{"compound": "a Si dangling bond (backed by three O) near the interface of SiO2 on Si(001) (model 3)", "system": "3.6 Å into the amorphous SiO2 from interface 2, total charge 0, reaction: Si-H + H′2 → Si-H′ + HH′", "method": "HSE06", "remark": "one path at one site in one model; this method missed its lab check", "forward reaction barrier [eV]": 2.34, "barrier height for the reverse reaction [eV]": 2.70, "reaction energy ΔEr (EFS − EIS) [eV]": -0.36}
{"compound": "•Si≡C_3 centre near the polar-face 4H-SiC/SiO2 interface", "system": "0.8 Å into the 4H-SiC from interface 1, the Si face, (0001), of 4H-SiC against SiO2, total charge 0, reaction: Si• + HF → Si-F + H", "method": "RPBE", "remark": "one path at one site in one model; the released atom ends up bonded, not free; more than one step, with one saddle converged; not checked against measurements", "forward reaction barrier [eV]": 1.39, "barrier height for the reverse reaction [eV]": 2.56}